formula  space group  method  avg. NN distance at the Pt site (2 neighbors) [angstrom]
PtS6F2  C2/m  r2SCAN+rVV10  1.968